With rev-vdW-DF2, we obtain for AlSbTe [Pnma, no. 62] a formation energy of -0.26 eV per atom.
Calculations on Sr2Hg4Nb3O10 [Cmmm, no. 65] with r2SCAN+rVV10 yield a formation energy of -2.41 eV per atom.
With r2SCAN, we obtain for SrCaPbMoO6 [Pc, no. 7] a formation energy of -2.52 eV per atom.
With r2SCAN, we obtain for Zr5Sn3O [P63/mcm] a formation energy of -1.14 eV per atom.
With r2SCAN, we obtain for PdBe2 [P6_3/mmc, no. 194] a formation energy of -0.41 eV per atom.
Calculations on AgAsSe2 [R-3] with r2SCAN+rVV10 yield a formation energy of -0.14 eV per atom. In experiments on AgAsSe2 (phase not stated), the formation enthalpy is -54.4 kJ/mol, or -0.141 eV/atom (298 K, EMF).
With r2SCAN+U+rVV10, we obtain for WSCl2 [C2/m, no. 12] a formation energy of -0.77 eV per atom.
With r2SCANh, we obtain for Li2CaSnGeTe4 [Cm, no. 8] a formation energy of -0.86 eV per atom.
With PBEsol, we obtain for Cs7Ag4 [C2/m, no. 12] a formation energy of 0.05 eV per atom.
Calculations on Na12Sr4Cd4GeTe12 [I23, no. 197] with r2SCAN yield a formation energy of -1.06 eV per atom.
With r2SCAN, we obtain for Hf3GeO8 [P-43m, no. 215] a formation energy of -3.30 eV per atom.
With r2SCAN, we obtain for CuMgVO4(OH) [P2_12_12_1, no. 19] a formation energy of -2.00 eV per atom.